Computed values

## ScFeC2 [P4/nmm], (100) surface, 6.6 Å film
HSE06 results
computed VBM–CBM gap: 0.00 eV

## Ba3SnCl2 (barium tin chloride) [Immm], (001) face, 13.7 Å film
r2SCAN results
surface energy per unit area: 0.20 J/m^2

## intermetallic Ba7Sr4Ca(10-10) slab [P-3m1], 11.7 Å film
BEEF-vdW results
remark: doubtful: it includes the strain energy of another functional's geometry
surface energy per unit area: 0.41 J/m^2

## Ta6Nb2CN3 [P2/m], neutral Ta vacancy (site 3 of 3), 24-atom cell
optB88-vdW results
near-Fermi-level density of states (DOS, window half-width ≈ 0.4 eV): 0.437 states/eV per atom

## intermetallic WMoIrAg(010) slab [Pmm2], 11.2 Å film
PBEsol results
work function Φ: 5.06 eV

## MgIn2SnAs4 (magnesium indium tin arsenide) [I-42m], magnesium-site calcium, 1 in 4
LDA results
remark: doubtful: it includes the strain energy of another functional's geometry
ΔE_sub: -0.35 eV

## Ti6Al2C (titanium aluminum carbide) [Fm-3m]
rev-vdW-DF2 results
near-Fermi-level density of states (DOS, window half-width ≈ 0.2 eV): 1.284 states/eV per atom
spin polarization near the Fermi level: -26.75 %
largest single-site spin moment (m_max): 0.211 μB

## FePt2 [P-62m], (10-10) surface, 19.1 Å film
HSE06 results
net spin moment: 1.41 μB/atom